DFT results

compound, system, functional, remark, result
SiH₂F₂* → SiH₂F* + F* on Co/Si-terminated CoSi(100), -, optB88-vdW//rev-vdW-DF2, not checked against measurements, reaction energy for separately adsorbed reactants and products 0.21 eV
anatase (titanium dioxide), "Al-on-Ti substitution (AlTi), charge 0, spin 1/2, about Cs symmetry, nucleus: Ti with 6 O at 1.84 to 2.07 Å, 2.07 Å from the atom with the most spin", r2SCAN on HSE06 geometries, "a lower, rearranged state exists; in a test radical the isotropic part was over 25% off the all-electron value", isotropic hyperfine parameter a for ⁴⁷Ti 4.92 MHz; anisotropic HFCC b(⁴⁷Ti) in A∥ = A_iso + 2b -0.24 MHz
neutral Ga atom interacting with a neutral Ru atom in vacuum, "pair energy minus the sum of the isolated-atom energies, lowest state found", scalar-relativistic LDA, not checked against measurements, interaction potential at an internuclear distance of 2.2 Å -3.534 eV
amorphous HfO2 with 6.7 OH per nm², "reaction O-H* + benzaldehyde → O-(benzaldehyde·H)*, 1.19 nm² cell", optB88-vdW//r2SCAN+rVV10, r2SCAN+rVV10 missed its lab check on barriers; one patch of a glass that a learned potential made, "E_TS − E_IS, with the adsorbed state as initial state (IS) 1.13 eV; E_TS relative to the separated reactants -0.28 eV"
Cl replacing Ru at the coincidence heterointerface of RuAl(110) and the Si-terminated (111) face of 3C-SiC, "A = 1.64 nm² per solute, coincidence lattice of 13:20 surface meshes, azimuthal rotation 16.1°, SiC strained by 0.8% and -1.3%", DFT (r2SCAN), "this method missed its lab check; an idealized interface, with no sites tried inside the SiC; the host has moments that may be an artifact; includes a transfer of charge that parted faces wouldn't have", "change in ideal work of separation per segregant atom, Rice-Wang thermodynamic model, segregant on the SiC fracture surface (negative if embrittling) -3.56 eV; segregation-induced change in W_sep per unit area (solute staying on the SiC fracture surface) -0.35 J/m2"
aqueous equilibrium [WOF5]⁻ + HF ⇌ [WF6(OH)]⁻, -, PBE0-D3(BJ)/SMD//B3LYP-D4 with no outer waters, "not checked against measurements, and ωB97M-V/SMD's mean absolute error on binding constants is 8.1 log units", decadic logarithm of K_eq at 25 °C -12.3
Si–Si bond rupture on H₂O attack in aqueous medium (silicon represented by the cluster SiH₂(OH)–SiF₃), "alternative associative route rather than the lowest found, in neat water with 3 additional explicit waters", DLPNO-CCSD(T)/CBS//B3LYP-D4 plus ωB97M-V/SMD solvation, this method missed its lab check; the vibrations don't confirm a saddle, ΔG‡ at 25 °C (maximum rise in G from the reactants or any prior minimum) 75.5 kJ/mol
pristine RuAl(110), "O atom (bonded to S, and to Ru of the surface) of intact adsorbed SOCl2, adsorbate coverage of 1.00 per nm²", PBEsol ΔSCF on r2SCAN+rVV10 geometries, "not checked against measurements; partly dissociated, with a bond stretched by over 18%; at best metastable, as a reacted form is lower", O 1s core-level shift (CLS) from O bound to S in gas-phase SOCl₂ after conversion to the vacuum scale by adding the adsorbate-free surface's work function -3.36 eV